Sb_i in amorphous Ru72B28, relaxed from the largest voids, mean over sites; PBEsol on r2SCAN geometries (remark: the same calculation in r2SCAN missed its lab check; a learned potential made the glass; other atoms move most in some hops; single hops understate the barrier to diffusion); E_m of the easiest single hop: 1.90 eV
hydroxylated α-Al2O3(0001), with 5.1 terminal OH and 5.1 bridging OH per nm², recoil ejection of OH from the surface, kick along the outward normal to the group OH as a whole, which has 1 O-Al bond to the surface and whose O lies 0.61 Å below the highest atom, 1.37 nm² cell at 0 K, one trajectory after a recoil of 6.835 eV; r2SCAN molecular dynamics; E_k of OH normal to the surface (t = 6.39 fs): 5.13 eV; E_k of OH normal to the surface (t = 14.08 fs): 3.13 eV; E_k of OH normal to the surface (t = 23.03 fs): 1.82 eV; E_k of OH normal to the surface (t = 36.53 fs): 1.07 eV; E_k of OH normal to the surface (t = 51.53 fs): 0.72 eV
amorphous Ga-Zn-O with Ga:Zn = 1:2, Zn atom (bonded to 4 O; 3.92 Å from the defect) at an O vacancy with one H 2.6 Å away (charge -1; as H on metal; the missing O was bonded to 4 Zn; the metals nearest to the vacant site are Zn at 1.5 Å, Zn at 1.6 Å, Zn at 1.8 Å, Zn at 2.1 Å and Zn at 3.5 Å); DFT (r2SCAN) (remark: such values missed their lab check; a learned potential made the glass; metals trap two of the electrons, and in HSE06 such forms are almost never as stable as charge +1); electric quadrupole interaction constant C_Q(⁶⁷Zn): 36.0 MHz; η_Q: 0.35
bare anatase TiO2(101), reaction AlMe2(OiPr) → AlMe(OiPr)* + Me* (dissociative adsorption), 1.16 nm² cell; r2SCAN+rVV10 (remark: not checked against measurements); binding energy of the reactant to the surface (negative if bound): -2.70 eV; energy change on forming the product from the separated reactants: -2.93 eV; reaction energy referenced to the separated reactants, for the most favourable site found: -3.09 eV
amorphous In-Zn-O with In:Zn = 1:3, O atom (bonded to 4 Zn; 3.89 Å from the defect) at an O vacancy (charge +2; the missing O was bonded to 4 Zn; nearest metals Zn at 1.5 Å, Zn at 1.9 Å, Zn at 2.8 Å, Zn at 2.9 Å and Zn at 3.0 Å); LAK on r2SCAN geometries (remark: such values missed their lab check; a learned potential made the glass; includes a lasting rearrangement of the glass); ¹⁷O quadrupolar coupling constant C_Q: 1.28 MHz
aqueous-phase Ga–O bond scission by HF + H3O⁺ in the Ga2O3 model cluster Ga(OH)2(H2O)-OGa(OH)2(H2O), 3 further explicit waters, etchant at 1 mol/L, its parts already together, a path on which the metal first binds the new group; ωB97M-V/C-PCM//B3LYP-D4 (remark: this method missed its lab check; includes the metal's uptake of water; the metal may hold too few waters; forms with a further bridge, which can be much lower, were left out); ΔG_RC relative to isolated reactants (T = 25 °C): -63.7 kJ mol⁻¹; ΔG of TS1 for Ga-F bond formation at 25 °C with respect to the separate reactants: -46.7 kJ mol⁻¹; product-complex free energy at 25 °C, referenced to the free reactants: -88.0 kJ mol⁻¹
gas-phase formation of Nb(CH3)3ClI and HCl from Nb(CH3)3Cl2 and HI by protonolysis; transition-state theory with Eckart tunneling on PBE0-D3(BJ)//ωB97X-D3(BJ) (remark: the same calculation in ωB97M-V missed its lab check on rates); log10 of the high-pressure-limit rate constant (cm³ molecule⁻¹ s⁻¹) at 100 °C: -20.4; log10 of the high-pressure-limit rate constant (cm³ molecule⁻¹ s⁻¹) at 200 °C: -18.9; log10 of the high-pressure-limit rate constant (cm³ molecule⁻¹ s⁻¹) at 300 °C: -17.9; log10 of the high-pressure-limit rate constant (cm³ molecule⁻¹ s⁻¹) at 400 °C: -17.1
MgAl2O4 (magnesium aluminum oxide) (space group Fd-3m), spinel structure, in shear on (111) along [-1-12], other stresses relaxed; RPBE; true stress in shear at 21% strain: 14.9 GPa
monoclinic gallia, nearest-neighbor Be_Ga–S_O pair, charge 0, spin 1/2, on the Ga site with 4 O at a mean 1.84 Å and the O site with 3 Ga at a mean 1.91 Å, about Cs symmetry, nucleus: S with 1 Be at 2.17 Å and 2 Ga at 2.32 Å, part of the defect and with the most spin; hybrid DFT (HSE06) (remark: this charge is never the stable one; the isotropic part lacks core polarization); sulfur-33 hyperfine interaction principal value closest to zero: -54.8 MHz; ³³S A-tensor eigenvalue with the middle absolute value: -55.9 MHz; ³³S principal hyperfine coupling constant of largest magnitude: 170 MHz
bare InP(110), etch step *In + *PH2 + HF(g) → *In-F + PH3(g) (HF turning PH2 into PH3; once the site has reacted with 2 HF), 1.47 nm² cell; HSE06-D3(BJ)//r2SCAN+rVV10 (remark: its k-points omit Γ, so the gap may be too wide); calculated pre-reaction bandgap of the thin slab with surface states: 2.32 eV; position of the slab's highest filled level prior to reaction, with the vacuum level set to zero: -5.91 eV; vacuum-aligned LUMO level of the starting slab: -3.59 eV; calculated electronic band gap of the thin slab model at the end of the step, including surface states, with any evolved gas removed: 2.30 eV; highest occupied orbital energy ε_HOMO of the slab relative to E_vac (post-step, any volatile product removed): -6.27 eV; slab LUMO energy vs. vacuum after reaction, with any gas-phase product removed: -3.96 eV
a shorted capacitor of wurtzite Zn0.67Mg0.33O (0001) between Si-ended CoSi2(111) electrodes, 8 cation planes thick, ordered alloy with zigzag chains of the rarer cation, fluorite-type CoSi2 strained to fit the film, single domain; r2SCAN+rVV10 (remark: not checked against measurements); lower principal misfit strain in the electrode fitted to the film (+ tensile, − compressive): -2.2 %; higher principal epitaxial strain of the electrode on the film (tensile positive): -2.1 %
amorphous In-Zn-O with In:Zn = 1:5, Zn atom (bonded to 4 O at 1.94 to 2.03 Å) (the 2nd highest in coupling of 3 such), defect-free, quenched sample 6; r2SCAN with semicore states (remark: such values missed their lab check; a learned potential made the glass); electric quadrupole interaction constant C_Q(⁶⁷Zn): 14.9 MHz